| compound | space group | case | functional | calculated band gap [eV] |
|---|---|---|---|---|
| AgInₓAl₁₋ₓO₂ (x = 0.367) | R3̄m, No. 166 | random substitutional alloy | DFT-HSE06 | 2.3 |
| LaLuₓRh₁₋ₓO₃ (x = 0.25) | Pnma, No. 62 | random substitutional alloy | DFT-HSE06 | 2.4 |
| Sc5SiO5 | C2/m | - | DFT-r2SCAN | 0.0 |
| MgSe₁₋ₓSₓ (x = 0.378) | F4̄3m, No. 216 | random substitutional alloy | DFT-HSE06 | 3.9 |